Computed values

Calculations on a surface Zn atom (bonded to 2 O and F, and to 2 Cl of the adsorbate; 1.5 Å below the adsorbate-free surface's top heavy atom) beside reacted ZrCl4 (split into Cl3F2Zr (with F2 from the slab, on O and Zn) and Cl (on Zn)) on fluorinated wurtzite ZnO(10-10), with 11.9 F per nm² (coverage 0.75 per nm²) with HSE06 ΔSCF on r²SCAN+rVV10 geometries (remark: its lab check passed, but had no case like this; the surface is metastable, as it has a lower form; other products may be lower) yield a core-level Zn 2p3/2 binding-energy shift (relative to the substrate's own line) of 1.01 eV.